Simulation summary

- the aqueous cleavage of the Si-C bond of SiF3-CH2F (a cluster model of a low-k film, as made or after a plasma) by OH⁻, 3 further explicit waters, etchant at 1 mol/L, associative path: LC-ωPBE-D3(BJ)/SMD//B3LYP-D4 (remark: this method missed its lab check; the change with temperature is unreliable) log10 k (Eyring, per bond, k in s⁻¹, 80 °C, 1 M etchant) -7.6
- gas-phase reaction AlF3 + CH3CH2OH → Al(CH3CH2O)F2 + HF: collision-limit rate theory on CCSD(T)//ωB97X-D3(BJ) (remark: the same calculation in ωB97M-V missed its lab check on rates; no saddle was found, and the real rate may be far lower; the pair may be trapped as a complex) log10 of an upper limit on the rate constant (cm³ molecule⁻¹ s⁻¹) at 100 °C in the high-pressure limit -15.4, log10 of an upper limit on the rate constant (cm³ molecule⁻¹ s⁻¹) at 200 °C in the high-pressure limit -14.2, log10 of an upper limit on the rate constant (cm³ molecule⁻¹ s⁻¹) at 300 °C in the high-pressure limit -13.4, log10 of an upper limit on the rate constant (cm³ molecule⁻¹ s⁻¹) at 400 °C in the high-pressure limit -12.8